crystal, space group, system, lab value, functional, remark, enthalpy of formation [eV atom⁻¹]
Hg6MgTe7, R3m, -, -, r2SCAN-L, doubtful: it includes the strain energy of another functional's geometry, -0.24
BaO2Zn, Cmcm, -, -, PBEsol, -, -2.10
Ba4Tl3InBiAs3, Cm, -, -, MACE-MPA-0+D3(BJ) (machine-learned potential), -, -0.65
AgAlCd2S4, I-42m, -, -, HSE06, -, -0.82
CsFrH4Pt2Rb2, Amm2, -, -, PET-MAD-S 1.6 (machine-learned potential), -, -0.35
BiCa2IO6, R3, -, -, GAM, -, -1.48
Ge3Ni2Sn, Pn-3m, -, -, LDA, -, -0.08
NbTa5, Cmmm, -, -, HSE06, -, -0.01
SeSn2Te5Zn4, P3m1, -, -, PBEsol, -, -0.23
ZrNiGe, P4/nmm, -, -, OFR2, -, -0.79
CGe11, P3m1, -, -, r2SCAN, -, 0.25
OZn, I4/m, -, "OZn (zincite, P63mc): formation enthalpy = -348.3 kJ/mol, or -1.805 eV/atom (298 K)", N12, doubtful: it includes the strain energy of another functional's geometry, -1.38
As2Cs3Ga3H3Sb, R3, -, -, r2SCAN, -, -0.46
K3H2F, P-3m1, -, -, r2SCAN+D3(BJ)+SOC, -, -1.20
GeRhRuTi, F-43m, -, -, vdW-DF2, -, -0.47
CdLi2Rb2Se4Zn, C222, -, -, AM05, doubtful: it includes the strain energy of another functional's geometry, -1.03
CaIrZr, P4/nmm, -, -, SOGGA11, -, -0.70
AsLi6Sb, P-3m1, 2 + 2 superlattice, -, r2SCAN, -, -0.76
CuIr2Ta, P4/mmm, -, -, HSE06, doubtful: it includes the strain energy of another functional's geometry, -0.51
Al3InSb2Bi2, Fmm2, -, -, LDA, doubtful: it includes the strain energy of another functional's geometry, -0.02
BaTe3Zr, Cmmm, -, -, r2SCAN+D3(BJ), -, -1.34
Ba3Lu2Se6, I4/mmm, -, -, r2SCAN+D3(BJ)-ATM, -, -2.21
Cd3MgSe4, P-43m, -, -, WC, -, -0.73
CaGa2In, Cmcm, -, -, PBEsol, -, -0.37
CoScZnZr, P4mm, -, -, HSE06, -, -0.44
Sr2ScSbO6, C2/m, -, -, LDA, doubtful: it includes the strain energy of another functional's geometry, -3.07
InZr3, P6_3/mmc, -, -, r2SCAN, -, -0.28
Ba2CaSe4Sn, P2/m, -, -, GAM, doubtful: it includes the strain energy of another functional's geometry, -1.32
PtAuSn4, P4/mmm, -, -, PBEsol, -, -0.31
Sn3N4, R-3m, -, -, r2SCAN, -, 0.40
Cu3Ni3Sn2, Fmmm, -, -, PET-OMat-S (machine-learned potential), -, -0.08
CPTi2, P6_3/mmc, -, -, PBEsol, -, -1.11